DFT-LDA predicts that WMoS$_{4}$ in Pmn2$_{1}$ has a near-Fermi-level density of states (DOS, window half-width ≈ 0.4 eV) of 0.306 states/eV per atom.

DFT (PBE) gives MoAl2 in I41/amd (+1% biaxial strain in the (001) plane) a near-Fermi-level density of states (DOS, window half-width ≈ 0.4 eV) of 0.793 states/eV per atom, a strain energy of 1.619 meV per atom and an avg. in-plane stress (+ = tension) of 1.637 GPa.

PBE+D3(BJ) predicts that W$_{3}$MoS$_{4}$Te$_{4}$ in Pm (uniaxial [010] strain of +3%) has a near-Fermi-level density of states (DOS, window half-width ≈ 0.4 eV) of 0.320 states/eV per atom, a strain energy of 8.153 meV per atom and an axial stress under uniaxial loading (tensile positive) of 3.841 GPa.

DFT (PBEsol) gives BaPb$_{3}$ in R-3m (uniaxial [0001] strain of +2%) a near-Fermi-level density of states (DOS, window half-width ≈ 0.4 eV) of 0.479 states/eV per atom.

AM05 gives HfZrTi$_{2}$Se$_{8}$ in Pmm2 (remark: doubtful: the average over energy may be far from the value at the Fermi level itself, and can even change the other way) a near-Fermi-level density of states (DOS, window half-width ≈ 0.4 eV) of 0.347 states/eV per atom.

DFT (PBEsol) gives Co2Pd3Si10 in I4/mmm a near-Fermi-level density of states (DOS, window half-width ≈ 0.4 eV) of 0.261 states/eV per atom.

DFT (PBEsol) gives Li$_{4}$GaBSb$_{2}$ in R-3m (under an applied pressure of 3 GPa) a near-Fermi-level density of states (DOS, window half-width ≈ 0.4 eV) of 0.221 states/eV per atom.

PBE+D4 predicts that klockmannite CuSe in P63/mmc (-1% uniaxial strain along [0001]) has a near-Fermi-level density of states (DOS, window half-width ≈ 0.4 eV) of 0.343 states/eV per atom.

DFT (PBEsol) gives NiPtCd$_{2}$Al$_{8}$ in P2/m a near-Fermi-level density of states (DOS, window half-width ≈ 0.4 eV) of 0.309 states/eV per atom.

DFT (PBEsol) predicts that PdNi in Imma has a near-Fermi-level density of states (DOS, window half-width ≈ 0.4 eV) of 1.482 states/eV per atom, a spin polarisation in the vicinity of the Fermi level of -58.91 %, a maximum site-projected spin moment of 0.835 μB and a ΔE vs. R-3m order of -9.877 meV per atom.

DFT (PBEsol) predicts that W$_{2}$Mn$_{3}$Si in P6$_{3}$/mmc (spin polarisation off) has a near-Fermi-level density of states (DOS, window half-width ≈ 0.4 eV) of 1.536 states/eV per atom and an energy difference ΔE with respect to the ferromagnetically initialised state of 67.60 meV per Mn atom.

DFT (r2SCAN) gives orthorhombic SrRuO$_{3}$ (under biaxial strain of +1.2% in the (100) plane) a near-Fermi-level density of states (DOS, window half-width ≈ 0.4 eV) of 0.842 states/eV per atom, a strain energy of 2.445 meV per atom and an avg. in-plane stress (+ = tension) of 3.097 GPa.

DFT (PBEsol) gives W4GeSi7 in Amm2 (at 2 GPa) a near-Fermi-level density of states (DOS, window half-width ≈ 0.4 eV) of 0.136 states/eV per atom.

DFT (PBE) predicts that Sr3TiMoO7 in I4mm has a near-Fermi-level density of states (DOS, window half-width ≈ 0.4 eV) of 0.233 states/eV per atom.

DFT (PBE) predicts that HfZr$_{2}$TiN$_{4}$ in C2 has a near-Fermi-level density of states (DOS, window half-width ≈ 0.4 eV) of 0.322 states/eV per atom and an energy measured from that of the Pmm2 ordering with an unlike-pair fraction of 62% of -7.235 meV per atom.

DFT (PBE) gives IrCo in R-3m (under biaxial strain of +1% in the (0001) plane) a near-Fermi-level density of states (DOS, window half-width ≈ 0.4 eV) of 1.284 states/eV per atom and a maximum site-projected spin moment of 1.538 μB.

TPSS predicts that KFe2S6 in Fd-3m (at 8 GPa) (remark: not the ground state) has a near-Fermi-level density of states (DOS, window half-width ≈ 0.4 eV) of 0.672 states/eV per atom, a spin polarisation in the vicinity of the Fermi level of -19.85 % and a maximum site-projected spin moment of 1.288 μB.

DFT (r2SCAN) predicts that Ta$_{2}$NbP$_{3}$ in P-62c has a near-Fermi-level density of states (DOS, window half-width ≈ 0.4 eV) of 0.351 states/eV per atom.

DFT (r2SCAN) gives VMo$_{3}$Ge$_{4}$Si$_{4}$ in Imm2 a near-Fermi-level density of states (DOS, window half-width ≈ 0.4 eV) of 0.270 states/eV per atom.

DFT (r2SCAN) predicts that Rh$_{5}$Ga$_{2}$As in Pbam (under biaxial strain of +1.5% in the (100) plane) has a near-Fermi-level density of states (DOS, window half-width ≈ 0.4 eV) of 0.516 states/eV per atom.

DFT (PBEsol) gives LiSr$_{2}$Ge$_{3}$ in Pnnm a near-Fermi-level density of states (DOS, window half-width ≈ 0.4 eV) of 0.253 states/eV per atom.

DFT (PBE) gives Mo$_{3}$Nb$_{3}$Al$_{2}$C$_{4}$ in P-3m1 (uniaxial [11-20] strain of -1.5%) a near-Fermi-level density of states (DOS, window half-width ≈ 0.4 eV) of 0.489 states/eV per atom, a strain energy of 3.154 meV per atom and an axial stress under uniaxial loading (tensile positive) of -5.147 GPa.

vdW-DF-cx gives SnGeSi$_{5}$C$_{5}$ in Cm (under biaxial strain of -1% in the (001) plane) a near-Fermi-level density of states (DOS, window half-width ≈ 0.4 eV) of 0.144 states/eV per atom.

TPSS predicts that TaNb$_{5}$P$_{6}$ in Pmm2 has a near-Fermi-level density of states (DOS, window half-width ≈ 0.4 eV) of 0.265 states/eV per atom.